monoclinic Ga3InO6 [Cm, #8], under 12 GPa pressure
functional: DFT (PBEsol)
remark: doubtful
hole mass (harmonic mean over directions): 0.893 m_e

YScAlN3 [P3m1]
functional: AM05
remark: doubtful: the gap is so narrow that the bands may be inverted
hole mass (harmonic mean over directions): 0.419 m_e

tetragonal In2Sc3N5 [I4/mmm, #139]
functional: revPBE
hole mass (harmonic mean over directions): 0.549 m_e

Ba3PbSn4O12 [Pmm2]
functional: DFT (PBEsol)
remark: doubtful
hole mass (harmonic mean over directions): 2.019 m_e

trigonal Mg6S3Se2Te [P3m1, #156]
functional: DFT (PBE)
hole mass (harmonic mean over directions): 0.488 m_e

rhombohedral Ge3Sn3N8 [R-3m, #166], ε_biax = -2% in the (11-20) plane
functional: rSCAN
hole mass (harmonic mean over directions): 0.696 m_e

rhombohedral Cu3LaS3 [R-3, #148]
functional: DFT (PBEsol)
remark: doubtful
hole mass (harmonic mean over directions): 0.507 m_e

Al2PAs [R3m]
functional: DFT (PBEsol)
hole mass (harmonic mean over directions): 0.279 m_e
shear modulus (Hill average): 42.50 GPa
Young's modulus (Hill average): 108.2 GPa
elastic constant C11: 144.3 GPa
elastic constant C12: 51.25 GPa

monoclinic RbCsGe2Br6 [Pm, #6]
functional: DFT (PBEsol)
remark: doubtful
hole mass (harmonic mean over directions): 2.195 m_e

BaAlBO3F2 [P-62c], +0.75% uniaxial strain along [0001]
functional: WC
remark: doubtful
hole mass (harmonic mean over directions): 5.309 m_e

orthorhombic Zr2HfPb3O9 [Cmmm, #65]
functional: LAK
remark: doubtful
hole mass (harmonic mean over directions): 2.118 m_e

tetragonal GaScN2 [P-4m2, #115]
functional: GLLB-SC
hole mass (harmonic mean over directions): 1.386 m_e

orthorhombic TaScBa2O6 [Pmm2, #25], +1.5% strain applied along the [100] axis
functional: DFT (r2SCAN)
remark: doubtful
hole mass (harmonic mean over directions): 1.740 m_e

orthorhombic Ti3SrCa2O9 [Amm2, #38]
functional: DFT (PBE)
hole mass (harmonic mean over directions): 1.206 m_e

tetragonal SnTiPb2O6 [I4mm, #107], +1.5% biaxial strain parallel to (001), zero out-of-plane strain
functional: DFT (PBE)
hole mass (harmonic mean over directions): 0.794 m_e
energy relative to the unstrained cell: 4.453 meV/atom
mean in-plane stress, positive in tension: 3.442 GPa

trigonal Al3YLa2O9 [P-3m1, #164]
functional: DFT (PBE)
hole mass (harmonic mean over directions): 0.863 m_e
shear modulus (Hill average): 118.0 GPa
Young's modulus (Hill average): 294.2 GPa
elastic constant C11: 379.1 GPa
elastic constant C12: 109.8 GPa